Calculated properties

Formula & Space group & Theory & Remark & Alloy formation energy referenced to the Fm-3m phases of iridium and nickel [meV atom⁻¹] \\
\hline
NiIr & P4/mmm, tetragonal & GGA-PBEsol & doubtful: the cell and its end members may not have kept one structure & 43.45 \\